At the DFT-PBEsol level, Si self-diffusion along the Σ5 (310)[001] symmetric tilt grain boundary in diamond-cubic Si (net charge 0 e) (remark: not checked against measurements) shows a formation energy E_f of the Si self-interstitial defect of 2.22 eV.